Calculated properties

At the r2SCAN with the gap of HSE06, with independent particles level, lanthanum magnesium titanate (P21/c) shows a highest principal long-wave refractive index of 2.12 and an energy of the single oscillator that stands for its dispersion of 9.0 eV.
At the r2SCAN with the gap of HSE06, with independent particles level, Al2 La1 O6 Y1 (Pmn21) shows a highest principal long-wave refractive index of 1.97 and an energy of the single oscillator that stands for its dispersion of 11.4 eV.
According to r2SCAN+rVV10 with the gap of HSE06, with independent particles, Lu2 S5 Zr1 (C2/m) has a highest principal long-wave refractive index of 2.66 and an energy of the single oscillator that stands for its dispersion of 4.9 eV.
According to r2SCAN with the gap of HSE06, with independent particles, AlSiS3 (R-3) has a highest principal long-wave refractive index of 2.60 and an energy of the single oscillator that stands for its dispersion of 6.5 eV.
According to r2SCAN with the gap of HSE06, with independent particles, La2ScAlO6 (P21/c) has a highest principal long-wave refractive index of 2.07 and an energy of the single oscillator that stands for its dispersion of 10.0 eV.
According to r2SCAN+rVV10 with the gap of HSE06, with independent particles, 4H-silicon carbide has a highest principal long-wave refractive index of 2.53 and an energy of the single oscillator that stands for its dispersion of 8.3 eV.
At the r2SCAN with the gap of HSE06, with independent particles level, Be2 Ga4 O14 Si1 Sn2 (P1) shows a highest principal long-wave refractive index of 1.87 and an energy of the single oscillator that stands for its dispersion of 11.5 eV.
At the r2SCAN with the gap of G0W0 from r2SCAN, with independent particles level, Hf4 O16 Sn3 Ti1 (P2) (gap: G0W0) shows a highest principal long-wave refractive index of 2.02 and an energy of the single oscillator that stands for its dispersion of 10.4 eV.